RPBE//r2SCAN+rVV10 run on bulk NiF2 (P42/mnm), etch reaction NiF2(s) + 2 HBr(g) → NiBr2(g) + 2 HF(g) (remark: only r2SCAN+rVV10 has a lab check's verdict) finished: overall reaction energy per atom removed = 0.10 eV
transition-state theory on r2SCAN+rVV10 run on porous OSG (SiCOH) with CH3/Si = 2/3 (Si27C18O45H54 cell), reaction Si-CH3 + H2S → Si-SH + CH4 of one molecule with one Si-CH3 bond, one bond selected for low E_product, r = 1.84 Å, θ(Si–C–X) = 109°/111°/113°, nearest neighbors of attacked Si: 3 O and 1 C, of leaving C: 3 H and 1 Si (remark: not checked against measurements; the glass is a bond-switching model; may be several orders of magnitude too high; no tunnelling or back reaction) finished: log10 of the rate constant in s⁻¹ (once the molecule is beside the bond, 25 °C) = -35.8, log10 of the rate per bond in s⁻¹ (in equilibrium with the gas at 1 bar, 25 °C) = -37.6
harmonic transition-state theory on optB88-vdW//rev-vdW-DF2 run on Al(CH3)2Cl(a) → Al(CH3)2(a) + Cl(a) on Al-terminated Al3Ta(110) predosed to a coverage of 15.1 F atoms/nm², A = 1.4 nm² (remark: the same calculation in rev-vdW-DF2 missed its lab check on clean surfaces' barriers; the surface itself rearranges; the layer rearranges into a lower form than its reference; the layer has a lower arrangement that the search missed; counts from the reactant's rearranged layer; the search may have missed a lower arrangement of the layer; may include a further rebuilding of the surface; may be too fast, as any rise to the separated fragments isn't counted) finished: log10 of the forward rate constant in s⁻¹ (200 °C) = 12.3, log10 of the forward rate constant in s⁻¹ (300 °C) = 12.4, log10 of the forward rate constant in s⁻¹ (400 °C) = 12.4
r2SCAN with a full core hole run on non-crystalline In-Zn oxide of metal composition In:Zn = 1:2, O atom (neighbours In at 2.06 Å (which has 5 O), In at 2.08 Å (4 O), In at 2.09 Å (5 O)), quenched structure 2, no defects, broadening of 1 eV, energy axis shifted so the ZnO peak matches experiment (remark: such values missed their lab check; a learned potential made the glass) finished: onset of the O K-edge absorption (where the cross-section reaches 0.25 Mb) = 531.56 eV, centroid of the O K-edge absorption (over 528 to 548 eV) = 538.19 eV, peak energy of the O K-edge absorption (1st of 2 peaks) = 533.2 eV, peak energy of the O K-edge absorption (2nd of 2 peaks) = 537.1 eV
r2SCAN+rVV10 run on hydroxylated α-Al2O3(0001) surface with 15.3 bridging OH groups per nm², band of the Si-O stretch of O bonded to two Al and Si (one mode per cell) at the reacting site after the step O-H* + SiPh(OMe)3 → O-SiPh(OMe)2* + MeOH, simulation cell of 1.4 nm² (remark: the product may have lower forms) finished: mean length of the stretching bonds = 1.613 Å, Cartesian force constant between the bond's two atoms (along the bond) = 27.7 eV/Å², share of the named motion in the band = 79 %
rev-vdW-DF2 run on solid Pb(C9H10NS2)2 (C9H10NS2 has SMILES CN(Cc1ccccc1)C(=S)[S-]), molecular solid, P2/c, 2 f.u. per primitive cell (remark: this method missed its lab check on differences between like compounds) finished: change in zero-point energy on sublimation = -4.9 kJ/mol
DFT-r2SCAN run on non-crystalline In-Ga oxide of metal composition In:Ga = 1:5, O atom (bonded to 1 In and 3 Ga; 3.54 Å from the defect) at an O vacancy (charge +2; the missing O was bonded to 3 Ga; nearest metals Ga at 2.0 Å, Ga at 2.0 Å, Ga at 2.3 Å, Ga at 2.8 Å and Ga at 3.0 Å) (remark: such values missed their lab check; a learned potential made the glass) finished: quadrupole coupling C_Q of ¹⁷O = 2.88 MHz, field-gradient asymmetry η = 0.61
rev-vdW-DF2 run on unmodified GaN (10-10) surface, ordered monolayer of the amine C8H19N (R-NH2 → RNH2*, R = octyl), 2.43 molecules/nm², 2 per cell (remark: this kind of calculation missed its lab check; such tilts were far too large; protons moved, so the layer isn't quite the equation's product) finished: mean tilt of the tails from the surface normal = 68.5 degrees
DFT-PBEsol run on a (001) superlattice of perovskite SrZrO3 and BaZrO3, 1 and 1 cation planes in turn, stress-free, space group P21/m, pseudocubic axes a ≤ b (remark: the same calculation in PBEsol on the r2SCAN+rVV10 structure missed its lab check) finished: optical permittivity along a = 4.79, optical permittivity along b = 4.83, optical permittivity along c = 4.81
RPBE//rev-vdW-DF2 run on Cu(acac)2 adsorbed on Al/Cu-terminated θ-CuAl2(101), acac: acetylacetonate (remark: the same calculation in rev-vdW-DF2 missed its lab check; some starts fell apart, so it may be short-lived) finished: adsorption energy (negative if bound) = -2.16 eV, formation energy (against Cu(s), CH4(g), H2O(g) and H2(g)) = 11.25 eV
harmonic transition-state theory on rev-vdW-DF2 run on the reaction MoCp(CO)2* → MoCp(CO)* + CO* on Mo(111) (remark: this method missed its lab check on barriers; an adsorbate's ring lies on the surface, and has nearly left its metal; the saddle has no imaginary mode on a rigid slab) finished: log10 of the backward rate constant in s⁻¹ (300 °C, per site at unit coverages) = 9.1
HISS run on interstitial H in the near-interface region of the HfO2/Ga-terminated GaAs(001) system, 0.1 Å into the amorphous HfO2 from interface 2, the lower cation-terminated (001) face of GaAs against HfO2, bonded to 1 O at charge +1, bonded to 1 Ga + 1 Hf at charge -1 (remark: one site in one model; one charge is only metastable; the H stays a proton, with its electrons on the stack's own atoms; the same calculation in HSE06 missed its lab check) finished: transition level above valence band of GaAs (+1/0) = 1.72 eV
DD-PBE0 on HSE06 geometries run on diamond cubic Si (Fd-3m), Au on Si's site next to Se on Si's site, charge 0, spin 1/2, about Cs symmetry, nucleus: Se with 3 Si at 2.42 Å and 1 Au at 2.76 Å, part of the defect, 2.76 Å from the atom with the most spin (remark: sensitive to the k-mesh) finished: net spin on the atom (in its Voronoi cell) = 0.010 electrons
r2SCAN with half a core hole run on InGaZnO4 quenched into the amorphous state at 270 K ps⁻¹, O atom (neighbours Ga at 1.82 Å (which has 4 O), Ga at 1.88 Å (4 O), In at 2.28 Å (6 O); 2.59 Å from the defect) at an O vacancy (charge 0; the missing O was bonded to 2 In and 1 Ga; nearest metals In at 1.7 Å, In at 2.1 Å, Ga at 2.4 Å, Ga at 3.1 Å and Ga at 3.4 Å), broadening = 1 eV, energy calibrated to expt. ZnO peak (remark: not checked against measurements; a learned potential made the glass; the structure isn't a minimum in HSE06) finished: peak cross-section of the O K-edge absorption (1st of 3 peaks) = 1.26 Mb, peak cross-section of the O K-edge absorption (2nd of 3 peaks) = 1.30 Mb, peak cross-section of the O K-edge absorption (3rd of 3 peaks) = 0.39 Mb
ωB97M-V/SMD//B3LYP-D4 run on TS-1 of Si-Si bond breaking by the HF2⁻ anion in the silicon model cluster SiH(SiH3)2-SiH3 in aqueous solution, 6 further explicit waters, etchant at 1 mol/L, associative path; at this point: Si-F forms finished: Si-Si Wiberg bond order (bond to the leaving group) = 0.89, intrinsic atomic orbital charge on the central Si = 0.22 e, intrinsic atomic orbital charge on the leaving Si = 0.25 e, Si-F Wiberg bond order (forming bond) = 0.16
r2SCAN with HSE06 band edges run on luzonite Ga3AlAs4, Al-site Mg, atomically ordered alloy, each species in equilibrium with its pure elemental phase (remark: not checked against measurements) finished: formation energy with Fermi level in mid gap = 0.29 eV, most stable charge with Fermi level in mid gap = -1 e
DD-PBE0 on HSE06 geometries run on zircon (ZrSiO4), O vacancy next to Zr-site La, charge -2, spin 1/2, about Cs symmetry, nucleus: La with 7 O at 2.33 to 2.60 Å, part of the defect, 3.49 Å from the atom with the most spin (remark: hardly checked against measurements for such a metal; the isotropic part lacks core polarization) finished: isotropic ¹³⁹La hyperfine coupling a = -34.0 MHz, axial ¹³⁹La hyperfine coupling b (A∥ = a + 2b) = -5.41 MHz
DFT-HSE06 run on Ge4SeS3 (P-1), W on Ge's site, an ordered alloy, on the 2i site with 3 S neighbours at a mean 2.44 Å, with the pure elements as reservoirs (remark: a hybrid suits this metal reservoir poorly; not checked against measurements) finished: formation energy with Fermi level in mid gap = 1.71 eV, most stable charge with Fermi level in mid gap = 0.00 e, formation energy with Fermi level at valence band top (charge +1) = 0.91 eV, formation energy with Fermi level at valence band top (charge 0) = 1.71 eV, formation energy with Fermi level at valence band top (charge -1) = 2.79 eV, formation energy with Fermi level at valence band top (charge -2) = 4.11 eV
DFT-r2SCAN run on NbN (niobium(III) nitride) (P-6m2), vacancy-mediated Ga diffusion, on the Nb sublattice, in a pair with one Nb vacancy (remark: not checked against measurements; activation energies built on it missed their lab check) finished: migration barrier (within the (001) plane) = 2.59 eV, upper bound on the migration barrier (in all three dimensions) = 3.52 eV, top of the highest hop in which the guest moves (above the lowest guest-vacancy pair) = 0.52 eV
DFT-r2SCAN run on amorphous In-Ga-Zn oxide (In:Ga:Zn = 3:2:1), O atom (bonded to 2 In and 1 Ga; 3.78 Å from the defect) at interstitial H (charge +1; as a hydroxyl; nearest metals In at 2.6 Å, In at 2.6 Å, Ga at 2.6 Å, Ga at 2.7 Å and In at 3.0 Å) (remark: not checked against measurements; a learned potential made the glass; without the cell's charged background, about 0.2 eV higher per unit of positive charge; with the core hole its sign may differ) finished: initial-state O 1s binding-energy shift (relative to its element's mean in the defect-free film) = -0.37 eV, initial-state O 1s binding-energy shift (relative to the same atom without the defect) = 0.18 eV
HSE06 on r2SCAN geometries run on amorphous In-Zn oxide (In:Zn = 1:5), O atom (bonded to 4 Zn; to 1 In and 3 Zn without the defect; 2.85 Å from the defect) at interstitial H (charge -1; as a hydroxyl; nearest metals Zn at 2.4 Å, Zn at 2.4 Å, Zn at 2.7 Å, Zn at 2.7 Å and Zn at 3.0 Å) (remark: such values missed their lab check; a learned potential made the glass; it may ionize in a larger cell; metals trap two of the electrons, and in HSE06 such forms are almost never as stable as charge +1; includes a lasting rearrangement of the glass) finished: quadrupole coupling C_Q of ¹⁷O = 1.40 MHz
DFT-HSE06 run on bixbyite diindium trioxide (Ia-3), In-site Ag, In site, CN = 6 (O), d_avg = 2.18 Å, M = 1 μB (q = +1), 0 μB (q = 0), metastable at q = 0 (remark: a lower electronic state was found; the host also self-traps holes; such energies were too low in their lab check) finished: vertical emission energy if radiative (hole capture at charge 0) = 0.27 eV, vertical photoionization energy (hole release from charge +1) = 1.99 eV
rev-vdW-DF2 run on the reaction Pt(CH3)2(CO)2* → Pt(CH2)(CH3)(CO)2* + H* on Si-terminated PtSi(011) (axes b < a < c) precovered with 15.8 Si per nm², 1.58 nm² cell (remark: this method missed its lab check on clean surfaces' barriers; the surface itself rearranges; the search may have missed a lower arrangement of the layer; a lower path, on which other bonds change too, may exist; it binds differently on the clean surface) finished: energy of the transition state less that on the clean surface, both relative to the gas = 1.03 eV
ωB97X-D3(BJ) run on transition state of the gas-phase ligand exchange Mo(CH2CHCH2)Cp(CO)2 + SiH3N(CH3)2 → Mo(N(CH3)2)Cp(CO)2 + SiH3CH2CHCH2, on the singlet surface finished: Mo-C distance (breaking bond) = 2.58 Å, Mo-C Mayer bond order (breaking bond) = 0.86, Si-N distance (breaking bond) = 1.98 Å, Si-N Mayer bond order (breaking bond) = 0.58, Mo-N distance (forming bond) = 2.28 Å, Mo-N Mayer bond order (forming bond) = 0.48
rev-vdW-DF2 run on atomic nitrogen bound to Ir(111) in the presence of 1.9 preadsorbed Cp ligands per nm², A = 1.61 nm² (remark: this method missed its lab check on clean surfaces; the layer has a lower arrangement that the search missed; the clean surface's cell may differ in width) finished: change in adsorption energy from the clean surface (positive if weaker) = 0.07 eV
r2SCAN+rVV10 run on Y-doped polar orthorhombic HfO2 (Pca2₁) with Y on 12.5% of cation sites and charge-compensating vacancies on 3.12% of O sites, (111) film, -2% biaxial strain, one Hf28Y4O62 SQS finished: mean Bader charge of Y = 2.24 e, mean Bader charge of Hf = 2.72 e, mean Bader charge of O = -1.37 e
HSE06 ΔSCF on r2SCAN+rVV10 geometries run on amorphous Ta2O5 with 4.7 OH per nm², N atom (in C6H19N3OTa; bonded to 2 C and Ta; one of 3 alike) of the adsorbed product of the step O-Ta(NMe2)4* + H2O → O-Ta(NMe2)3(OH)* + HNMe2 (earlier: Ta(NMe2)5 binds at O-H and loses NMe2 as HNMe2), coverage 0.79 per nm² (remark: its lab check passed, but had no case like this; one small patch, and a learned potential made the glass; the surface is metastable, as it has a lower form; the product may have lower forms) finished: core-level N 1s binding energy (from the vacuum level of the adsorbate-free surface, calibrated to one measured line) = 402.96 eV
DFT-r2SCAN run on SiC (carborundum) (F-43m), interstitial Al at the core of the pure-edge Lomer dislocation with C core atoms, Burgers vector 1/2⟨110⟩, line along ⟨110⟩, glide plane (001), core structure: 5/7 ring, one defect per 12.3 Å of line (remark: this method missed its lab check in Si; the crystal between the cell's cores is strongly sheared) finished: binding energy to the dislocation (positive if they attract, charge +3) = 2.09 eV
DFT-HSE06 run on h-BN (P63/mmc), Mg on B's site, net spin 1 μB at charge 0 and 0 μB at charge -1 (remark: it has rearranged away from the named sites) finished: mass-weighted displacement ΔQ between the charge states (0/-1) = 1.97 amu^½ Å, largest displacement of an atom between the charge states (0/-1) = 0.32 Å
DFT-HSE06 run on O vacancy near the interface of HfO2/SiO2 on Si(110), 0.4 Å into the amorphous SiO2 from interface 3, the second interface of SiO2 with HfO2, total charge 0, reaction: Si-Si + H2 → Si-H + H-Si (remark: one path at one site in one model; not checked against measurements) finished: reverse barrier = 2.54 eV
LAK run on Lu7Pd2Te2 (Imm2), r²SCAN meta-GGA geometry, axes labelled b, c, a from longest to shortest finished: product ρλ of resistivity and mean free path (constant mean free path, along a) = 11.9 ×10⁻¹⁶ Ω m², product ρλ of resistivity and mean free path (constant mean free path, along b) = 144 ×10⁻¹⁶ Ω m², product ρλ of resistivity and mean free path (constant mean free path, along c) = 76.6 ×10⁻¹⁶ Ω m², product ρλ of resistivity and mean free path (constant mean free path, from the conductivity's mean over directions) = 28.9 ×10⁻¹⁶ Ω m²
RPBE-D3//r2SCAN+rVV10 run on SiMe3(NMe2) adsorbed on β-Si3N4(10-10) with 4.5 NH2 and 4.5 NH per nm², adsorbed without dissociation, 0.76/nm² (remark: not checked against measurements) finished: adsorption energy (negative if bound) = -0.76 eV